Simulation summary

crystal & case & method & sulfur–carbon bond length [angstrom] & H···A hydrogen-bond length (accepted from O) [angstrom] & z − z(top heavy atom of the adsorbate-free surface) [angstrom] \\
\hline
α-cristobalite SiO2(101) with 4.9 single silanols per nm² & S atom (in a molecule with no bond to the surface; bonded to 2 C; accepting an H bond from O) of intact adsorbed Et2S, coverage 0.61 per nm² & r²SCAN+rVV10 & 1.82 & 2.11 & 2.1 \\